Simulation summary

With hybrid DFT (HSE06), we obtain for Sn substituting for Ti (site 2 of 2) in Ni3Ti-type TiPd₃ (1 in 12) a substitution energy of 0.34 eV.
With r2SCAN-L, we obtain for a neutral Nb vacancy defect (site 2 of 3) in Ta₂Nb₃C₂N₃ (space group P3m1) (40-atom cell) a density of states within about 0.4 eV of the Fermi level of 0.413 states/eV per atom.
With OFR2, we obtain for Hf substituting for Sc (8-fold site) in Sc5Ge3 (space group P63/mcm) (1 in 20) (remark: doubtful: it includes the strain energy of another functional's geometry) a substitution energy of 0.46 eV.
With hybrid DFT (HSE06), we obtain for Lu substituting for La in CaLaPdCu (space group F4̄3m) (1 in 8) (remark: doubtful) a substitution energy of 0.05 eV.